[OFR2] PtNiCo2Hf4 (space group Pm): near-Fermi-level density of states (DOS, window half-width ≈ 0.2 eV) = 0.709 states/eV per atom
[WC] Sc2SnO (space group P63/mmc): near-Fermi-level density of states (DOS, window half-width ≈ 0.2 eV) = 0.478 states/eV per atom
[r2SCAN] Pb2PdAgPt4 (space group C2/m), at the lattice parameters of Pt4AgPdGe2: near-Fermi-level density of states (DOS, window half-width ≈ 0.2 eV) = 0.301 states/eV per atom
[PBEsol] Ga2B3NAs4 (space group R3m), at the lattice parameters of Ga2B3NP4: near-Fermi-level density of states (DOS, window half-width ≈ 0.2 eV) = 0.174 states/eV per atom
[MS-B86bl] TaRuPt4 (space group F-43m) (remark: doubtful): near-Fermi-level density of states (DOS, window half-width ≈ 0.2 eV) = 0.588 states/eV per atom
[r2SCAN] GaNi3 (space group I4/mmm), under uniaxial strain of +1.5% in the [110] direction (remark: doubtful: the average over energy may be far from the value at the Fermi level itself, and can even change the other way): near-Fermi-level density of states (DOS, window half-width ≈ 0.2 eV) = 1.265 states/eV per atom
[PBEsol] Y3AsS (space group P21/m), at the lattice parameters of Sc3AsS: near-Fermi-level density of states (DOS, window half-width ≈ 0.2 eV) = 0.746 states/eV per atom
[rev-vdW-DF2] Sn2Te3 (space group R-3m), under biaxial strain of +3.6% in the (0001) plane: near-Fermi-level density of states (DOS, window half-width ≈ 0.2 eV) = 0.577 states/eV per atom, average of the two in-plane principal stresses (tension taken as positive) = 0.899 GPa
[WC] Pt7Al (space group Fm-3m) (remark: doubtful): near-Fermi-level density of states (DOS, window half-width ≈ 0.2 eV) = 1.091 states/eV per atom
[MS-B86bl] Zr3SSe3Te2 (space group P3m1), under biaxial strain of +2.4% in the (0001) plane: near-Fermi-level density of states (DOS, window half-width ≈ 0.2 eV) = 0.148 states/eV per atom
[PBEsol] tetragonal yttrium dicarbide (space group I4/mmm): near-Fermi-level density of states (DOS, window half-width ≈ 0.2 eV) = 0.248 states/eV per atom, mean Fermi velocity ⟨vF⟩ = 9.517 10⁵ m/s
[OFR2] CrTa3Zr2 (space group R-3m), at the lattice parameters of Zr2V3Cr: near-Fermi-level density of states (DOS, window half-width ≈ 0.2 eV) = 1.210 states/eV per atom
[rSCAN] InCu2Zr5 (space group I4/mmm): near-Fermi-level density of states (DOS, window half-width ≈ 0.2 eV) = 0.816 states/eV per atom
[mBEEF] W2V2C3 (space group C2/m): near-Fermi-level density of states (DOS, window half-width ≈ 0.2 eV) = 0.507 states/eV per atom
[HSE06] Ga2CoRh4Mg (space group P4/mmm), [001]–[110] shear strain: +3.6%: near-Fermi-level density of states (DOS, window half-width ≈ 0.2 eV) = 0.289 states/eV per atom, spin polarisation of the electronic states near the Fermi level = -13.21 %, largest local spin magnetic moment μ_spin = 2.475 Bohr magnetons
[HSEsol+SOC] Ga5InAg (space group P4/mmm), under biaxial strain of +1.2% in the (110) plane: near-Fermi-level density of states (DOS, window half-width ≈ 0.2 eV) = 0.254 states/eV per atom, average of the two in-plane principal stresses (tension taken as positive) = 0.425 GPa
[LDA] titanium (space group Im-3m): near-Fermi-level density of states (DOS, window half-width ≈ 0.2 eV) = 2.285 states/eV per atom, mean Fermi velocity ⟨vF⟩ = 2.995 10⁵ m/s
[PBEsol] Al3Au2PtZr2Hf (space group Amm2), under biaxial strain of -1.5% in the (001) plane: near-Fermi-level density of states (DOS, window half-width ≈ 0.2 eV) = 0.369 states/eV per atom, strain energy Es = 6.909 meV atom⁻¹, average of the two in-plane principal stresses (tension taken as positive) = -3.994 GPa
[r2SCAN] Cu3AsS4 (space group P-43m), +2% biaxial strain in the (111) plane: near-Fermi-level density of states (DOS, window half-width ≈ 0.2 eV) = 0.321 states/eV per atom, strain energy Es = 6.132 meV atom⁻¹, average of the two in-plane principal stresses (tension taken as positive) = 2.748 GPa
[PBEsol] In2CdSc (space group P4/mmm), at the lattice parameters of ScZnIn2: near-Fermi-level density of states (DOS, window half-width ≈ 0.2 eV) = 0.332 states/eV per atom, mean Fermi velocity ⟨vF⟩ = 7.522 10⁵ m/s
[r²SCAN+rVV10] HfTe2 (space group P63mc), -1.6% biaxial strain in the (0001) plane: near-Fermi-level density of states (DOS, window half-width ≈ 0.2 eV) = 0.237 states/eV per atom
[PBEsol] Ag4Au3Mg2 (space group C2/m): near-Fermi-level density of states (DOS, window half-width ≈ 0.2 eV) = 0.238 states/eV per atom
[r²SCAN+SOC] Ni2SmSb2 (space group I4/mmm) (remark: not the ground state): near-Fermi-level density of states (DOS, window half-width ≈ 0.2 eV) = 1.075 states/eV per atom, largest local spin magnetic moment μ_spin = 5.352 Bohr magnetons, maximum magnitude of the site-projected orbital moment = 0.715 Bohr magnetons
[HSE06] Hf2NaCl6 (space group P-31m): near-Fermi-level density of states (DOS, window half-width ≈ 0.2 eV) = 0.698 states/eV per atom
[BEEF-vdW] niobium monocarbide (space group P-6m2), under uniaxial strain of -0.8% in the [0001] direction: near-Fermi-level density of states (DOS, window half-width ≈ 0.2 eV) = 0.849 states/eV per atom, mean Fermi velocity ⟨vF⟩ = 3.498 10⁵ m/s, strain energy Es = 1.623 meV atom⁻¹, σ_uniaxial (tensile > 0) = -5.071 GPa
[PBEsol] Mn2Al3Ga3 (space group C222): near-Fermi-level density of states (DOS, window half-width ≈ 0.2 eV) = 0.380 states/eV per atom, spin polarisation of the electronic states near the Fermi level = 40.57 %, largest local spin magnetic moment μ_spin = 1.960 Bohr magnetons
[LDA] CsCl-type iron monosilicide, under uniaxial strain of -0.5% in the [001] direction: near-Fermi-level density of states (DOS, window half-width ≈ 0.2 eV) = 0.370 states/eV per atom, strain energy Es = 0.360 meV atom⁻¹, σ_uniaxial (tensile > 0) = -2.224 GPa
[r2SCAN] Ni5Nb (space group F-43m), at p = 1.5 GPa: near-Fermi-level density of states (DOS, window half-width ≈ 0.2 eV) = 0.710 states/eV per atom
[r2SCAN] Ba2ZnAsBi (space group Cmc21): near-Fermi-level density of states (DOS, window half-width ≈ 0.2 eV) = 0.216 states/eV per atom
[rev-vdW-DF2] Zr2Hf3N4 (space group C2/m): near-Fermi-level density of states (DOS, window half-width ≈ 0.2 eV) = 0.366 states/eV per atom
[LDA] WTa2SiC4 (space group P3m1), under biaxial strain of +2.25% in the (0001) plane: near-Fermi-level density of states (DOS, window half-width ≈ 0.2 eV) = 0.518 states/eV per atom
[PBEsol] Zr3SiN (space group Cmcm): near-Fermi-level density of states (DOS, window half-width ≈ 0.2 eV) = 0.451 states/eV per atom, Hill shear modulus = 102.7 GPa, aggregate Young's modulus Y (VRH) = 257.3 GPa, isotropic Poisson ratio (VRH) = 0.253, longitudinal acoustic velocity (polycrystalline average) = 6.924 km/s, polycrystalline shear wave velocity = 3.983 km/s